Simulation summary

## otherwise clean GaN(10-10), band of the N-H stretch of NH bonded to three Ga (one mode per cell) at the reacting site before the step H* + H* → H2(g) (at two bonded surface atoms (Ga-H and N-H)), 1.3 nm² cell
PBEsol results
remark: not checked against measurements
IR intensity per cell with the field normal to the surface: 3.8 km/mol

## amorphous HfO2 surface with an OH density of 6.7 nm⁻², reaction Ru(tmm)(CO)3 → Ru(tmm)(CO)2* + CO (Ru(tmm)(CO)3 = tricarbonyl(trimethylenemethane)ruthenium) at a full inhibitor layer of butylphosphonic acid (bound by BuPO3H2 + OH* → PC4H10O3* + H2O; 3.3 per nm²), 1.19 nm² surface unit cell
rev-vdW-DF2//r2SCAN+rVV10 results
remark: not checked against measurements; one patch of a glass that a learned potential made
energy of the adsorbed products relative to the separated reactants: 2.81 eV

## the aqueous cleavage of the Si-Si bond of SiHF-Si on an edge of a ten-atom cage cut from silicon and capped with H, as on a (100) face (a cluster model of silicon) by HF, 3 further explicit waters, etchant at 1 mol/L, associative path
LC-ωPBE-D3(BJ)/SMD//B3LYP-D4 results
remark: this method missed its lab check; the change with temperature is unreliable; B3LYP-D4 and ωB97M-V disagree, so the saddle may be misplaced
log10 of the per-bond transition state theory rate in s⁻¹ at 80 °C in 1 M etchant: -1.4

## an O vacancy near the interface of Al2O3 on 4H-SiC(0001), 0.5 Å into the amorphous Al2O3 from interface 2, the C face, (000-1), of 4H-SiC against Al2O3, at a site bonded to 1 Al + 1 C
HISS results
remark: one site in one model; shallow levels aren't counted
most stable defect charge state at the valence-band edge of 4H-SiC: 1 e
q at E_F = E_CBM (4H-SiC): -2 e

## SiCl2 on Ru(0001) with every fcc hollow filled by H, intact molecule, surface coverage 0.99 nm^-2
r2SCAN+rVV10 results
remark: a lower site may have been missed; a bond of the surface opens
Q_Bader(adsorbate), net: 0.59 e
Φ(with adsorbate) − Φ(without adsorbate): 0.21 eV

## Pca2₁ Hf0.5Zr0.5O2 with In on 3.12% and Ta on 3.12% of the cation sites, zero stress, single Hf15Zr15InTaO64 SQS, homogeneous polarization switching via the tetragonal phase
r2SCAN results
remark: not checked against measurements
polarization reversal barrier: 59.8 meV per formula unit
energy offset of the reversed-polarization state from the starting state, without dopant migration: -0.2 meV per formula unit
half the switched polarization along c: 51.6 μC/cm²

## La2Si2O7 with an amorphous structure, reaction Si-O + H2O → Si-OH + H-O of one molecule with one Si-O bond, minimum from a search over such bonds
rev-vdW-DF2 on r2SCAN+rVV10 geometries results
remark: the same calculation in r2SCAN+rVV10 missed its lab check on reaction energies; a learned potential made the glass; the search is unsure in glasses with a metal
E(product) − E(empty glass) − E(free molecule): -1.16 eV

## ZnInGaO4 (space group R3m), V on In's site, ordered model, charge +2, no free-carrier scattering, 1e20 defects/cm³, averaged over directions
HSE06 (partly with r2SCAN force constants) + T-matrix and Boltzmann transport results
remark: the same calculation in r2SCAN missed its lab check on dopants that give free carriers; the defect's scattering is probably a little low; the change in the bonds probably reaches beyond the atoms calculated; the real, disordered material conducts heat much less well
lattice contribution to the thermal conductivity at 200 K: 28.5 W m-1 K-1
lattice contribution to the thermal conductivity at 400 K: 13.8 W m-1 K-1
lattice contribution to the thermal conductivity at 600 K: 9.29 W m-1 K-1

## formation of [Pt(C2H4NO2)(H2O)2]⁺ from [Pt(H2O)4]²⁺ and C2H4NO2⁻ with release of 2 H2O in aqueous solution, ligand, in any protonation state: glycinate
ωB97M-V/C-PCM//B3LYP-D4 with no outer waters results
remark: the same calculation in ωB97M-V/SMD missed its lab check
log₁₀ K_bind (25 °C): 39.5

## bare TiN(100) vs. a-SiO2, σ(OH) = 4.1 nm⁻², initial uptake of bis(tert-butylimido)bis(dimethylamido)molybdenum after the inhibitor trimethoxy(propyl)silane (100 Pa; a layer with a one-molecule gap in each cell wherever it stays), P_prec = 10 Pa
transition-state theory on optB88-vdW//r2SCAN+rVV10 (no better than guessing on published processes) results
remark: r2SCAN+rVV10 missed its lab check on sticking probabilities; first steps on ideal surfaces, not a film's selectivity; one patch of a glass that a learned potential made; the slab has a lower form; this approach missed its lab check on selectivity; uptake on SiO2 may be too high; uptake on TiN(100) may be too high
log₁₀(r(TiN(100))/r(SiO2)), T = 250 °C: 5.4
log₁₀(r(TiN(100))/r(SiO2)), T = 350 °C: 6.1

## a free-standing (010) film of 2 cation layers cut from polar orthorhombic (Pca21) Hf0.5Zr0.5O2, polar axis c, Hf and Zr in alternate planes, in-plane lattice relaxed, with areas as cut, bare
PBEsol on r2SCAN+rVV10 geometries results
remark: not checked against measurements
energy of the parent bulk crystal relative to the bulk monoclinic (P21/c) phase: 55.2 meV per cation

## elementary step CH3CHCH2* + * → CH2CHCH2* + H* on θ-CuAl2(001) with Al termination
RPBE//rev-vdW-DF2 results
remark: not checked against measurements
ΔE of reaction with adsorbates at infinite separation: 0.35 eV

## single Pb atom on freestanding 1T-PtS2 monolayer with two S vacancies at nearest sites on opposite faces, as-landed position, N_sheet = 46 with PBC
HSE06+rVV10 on r2SCAN+rVV10 geometries results
highest occupied level relative to vacuum on the atom side: -5.83 eV
E_LUMO − E_vac (atom side): -4.96 eV

## Cl at the coincidence interface of Mo(110) with β-Si3N4(0001), substituting on the most compressed Mo site, one solute atom per 1.05 nm², matched at 15:2 surface cells, rotated by 19.5°, Si3N4 strained by 3.6% and 1.5%
r2SCAN results
remark: not checked against measurements; an idealized interface, with no sites tried inside the Si3N4
E_seg relative to a substitutional site in bulk Mo (negative if bound): -1.62 eV

## reaction Si(OH)3-OHf(OH)3 + H2O (aqueous Si–O cleavage, Hf silicate cluster model), associative route in pure H₂O, 3 explicit waters in addition to the reactants
ωB97M-V/C-PCM//B3LYP-D4 results
remark: this method missed its lab check; includes the metal's uptake of water; the metal may hold too few waters; forms with a further bridge, which can be much lower, were left out
relative Gibbs energy of the pre-reactive complex (25 °C, separated reactants as zero): -78.8 kJ/mol
ΔG at 25 °C from the separated reactants to the first transition state (Si–O bond formation with hydrogen transfer): 1.2 kJ/mol
Gibbs free energy of the intermediate (adduct) relative to the separated reactants at 25 °C: -19.2 kJ/mol
G_rel(TS2) at 25 °C (Si–O bond rupture, isolated reactants = 0): -7.9 kJ/mol
Gibbs free energy change from the separated reactants to the product complex at 25 °C: -39.1 kJ/mol

## corundum (Al2O3), Cr on the Al site, charge 0, spin 3/2, about C3 symmetry, nucleus: Al with 6 O at 1.85 to 1.97 Å, 2.8 Å from the atom with the most spin, mean of 3 alike
PBEsol on HSE06 geometries results
²⁷Al quadrupolar coupling constant: 1.48 MHz
Voronoi atomic spin population ρ: 0.003 electrons